DFT results

NiO, two-dimensional crystal, biaxial strain ε∥ = +1% | HSE06 (remark: doubtful: the run may have ended in a false, metastable or unconverged electronic or spin state) | largest single-site spin moment (m_max): 1.229 μ_B
BaFe2P2Cl2 in C2/m | PBEsol+U | largest single-site spin moment (m_max): 2.598 μ_B
antifluorite K2ReCl6 in Fm-3m | PBEsol | largest single-site spin moment (m_max): 2.134 μ_B; vs experiment: ordered moment = 2.6 μB (for Re, neutron diffraction)
PbSrFeBiO6 in F-43m, external pressure of 3 GPa | PBEsol (remark: not the ground state) | largest single-site spin moment (m_max): 2.373 μ_B
HfV3O8 in P2/m | PBE (remark: doubtful) | largest single-site spin moment (m_max): 1.208 μ_B
K2Co3Ge5O14 in P-1 | PBE+U | largest single-site spin moment (m_max): 2.720 μ_B
NaFeO2 in P4_12_12 | PBEsol | largest single-site spin moment (m_max): 3.442 μ_B; vs experiment: NaFeO2 (β, Pna21): ordered moment = 4.2 μB (for Fe, 290 K)
KLaFeTaO6 in F-43m | PBE | largest single-site spin moment (m_max): 4.137 μ_B